Calculations on PbF2 (Fm-3m) (+1.5% shear strain between [110] and [001]) with HSE06@PBE yield a calculated energy band gap of 5.76 eV. Experiment gives unstrained PbF2 (cubic, Fm-3m) a band gap of 5.0 eV. Calculations on a 2D sheet of ordered W0.5Mo0.5Se2 (uniaxial strain εxx = +0.75%, x ∥ shortest lattice vector) with DFT-PBE (remark: doubtful: the k-points may have missed a band edge, or a crossing of bands) yield an electron affinity χ of 3.78 eV. With PBE0+D3(BJ)-ATM, we obtain for TiSiO4 (titanium orthosilicate) (P6_3mc) a calculated energy band gap of 6.63 eV. Calculations on Ge5Si9 (C2) ((001) plane strained biaxially by +1.6%, remaining dimensions unchanged) with HSE06@PBE yield a calculated Eg (direct) of 1.465 eV.